We ran HSE06 on InBe2HgCuTe5 [P1] and found that its calculated band gap E_g is 1.8 eV. When Ir3TaLi [R-3m] is calculated with r²SCAN, the ΔE_f is -0.5 eV/atom. We ran RPBE on the Al2NiSc(010) surface [Cmcm] (remark: on (010), C next to Sc, H to Al and Sc) and found that its RPBE dissociative adsorption energy of CH4 (adjacent fragments) is 0.25 eV. We ran r²SCANh on Ga15AuAs15I [Cm] and found that its volume per atom is 23 Å³/atom. When PdNiF6 [R-3] is calculated with r²SCAN+U, the bulk modulus K is 50 GPa. When the hydrogen interstitial (H_i) in GaI [Cmcm] is calculated with the study of a defect (r²SCAN, against HSE06's band edges), the formation energy of the defect with the Fermi level at mid-gap, under growth conditions that favour it is 1.07 eV. When Ti5Ge3 [I4/mcm] is calculated with GGA-PBEsol, the magnetic moment is 0.0 μB per atom. We ran r²SCAN on the (017) surface of Ac3Cu4Si4 [Immm] and found that its work function Φ is 3.4 eV. We ran r²SCAN+rVV10 on MgBe2Se3 [Imm2] and found that its mass density is 3.92 g/cm³, its energy above the convex hull of competing phases is 54 meV/atom and its cohesive energy per atom is 4.01 eV/atom. When Rh5KP3 [P4/nmm] is calculated with r²SCAN, the magnetic moment is 0.0 μB per atom. When In5Li2As3Te4 [I-4m2] is calculated with HSE06, the calculated band gap E_g is 1.2 eV. We ran r²SCAN on Ge7SiO16 [Pmmm] and found that its ΔE_f is -1.9 eV/atom. When Mo12VZr4SbO48 [P3] is calculated with HSE06, the calculated band gap E_g is 2.0 eV. We ran r²SCAN+rVV10 on the LaKTe2(10-14) surface [R-3m] and found that its surface energy per unit area is 0.4 J m⁻². When Os4SrCsAs4 [P4/mmm] is calculated with a learned potential, on a structure that the potential relaxed and DFT didn't, the MLIP-relaxed volume (no DFT relaxation) is 21.73 Å³/atom, the MLFF formation energy E_form of the MLFF-optimised structure without DFT re-optimisation is -0.233 eV/atom and the ΔE_MLIP vs. competing phases (MLIP-relaxed, not DFT-relaxed) is 214 meV/atom. We ran r²SCAN on W3NbInSe8 [P63/mmc] and found that its bulk modulus K is 36 GPa. When ZnAl2SiAs4 [I-4] is calculated with HSE06, the volume per atom is 22 Å³/atom. When In4Al2S9 [Cmc21] is calculated with r²SCAN+rVV10, the mass density is 3.90 g/cm³, the energy above the convex hull of competing phases is 7 meV/atom and the cohesive energy per atom is 3.98 eV/atom. When the (100) surface of Sc2CO [Fd-3m] is calculated with r²SCAN (remark: on (100), N next to Sc, H to C), the r2SCAN energy of NH3 fragments coadsorbed on neighboring sites is -1.64 eV. We ran r²SCAN+rVV10 on Ga5Li2Se8 [P-4] and found that its volume per atom is 24 Å³/atom. When Pt3RhSb4 [P-3m1] (slab: large) is calculated with RPBE, the RPBE adsorption energy of H is -0.10 eV. We ran r²SCAN on the hydrogen interstitial (H_i) in C11b WSi2 and found that its E_bind (single H interstitial) is -1.63 eV, its volume change on inserting one H atom is 3.6 Å3 and its ΔM_tot of the cell on adding one H atom is 0.00 Bohr magnetons. We ran r²SCAN+rVV10 on CdCm2Se4 [Fd-3m] and found that its mass density is 7.36 g/cm³, its energy above the convex hull of competing phases is 60 meV/atom and its cohesive energy per atom is 4.54 eV/atom. When PtZn2O4 [P2/c] is calculated with r²SCAN, the ΔE_f is -1.2 eV/atom. We ran r²SCAN+rVV10 on Ti2Ba25Cs2O28 [P4mm] and found that its elongation of the equilibrium crystal shape is 1, its Wulff area fraction of the main facet family is 75 % and its mean specific surface energy of the Wulff polyhedron is 0.24 J m⁻². We ran r²SCAN on CaB2C2 [I4/mcm] and found that its magnetic moment is 0.0 μB per atom. We ran r²SCAN+rVV10 on NbZrSr2Rb4O7N [Pc] and found that its modulus of rigidity (G) is 41 GPa and its E-modulus is 103 GPa. We ran r²SCAN on AlMo3Ti2 [P-3m1] and found that its mass density is 7.34 g/cm³, its cohesive energy per atom is 4.99 eV/atom and its density of states at the Fermi level is 1.425 per eV per atom. We ran r²SCANh on Ti5OsSi12O36 [C2] and found that its calculated band gap E_g is 1.8 eV. We ran a search for hops corrected in HSE06 (with a learned potential, which alone relaxed some or all structures) on Co2BeO4 [Pnma] (ion: Cu, by: interstitial, directions: 1) and found that its HSE06-calculated migration energy E_m of Cu_i along the easiest route is 1.67 eV. We ran r²SCAN+rVV10 on Ag3NbS4 [P-43m] and found that its modulus of rigidity (G) is 11 GPa and its E-modulus is 30 GPa. We ran r²SCAN+rVV10 on Zn4Sb2Te3 [P2221] and found that its magnetic moment is 0.0 μB per atom.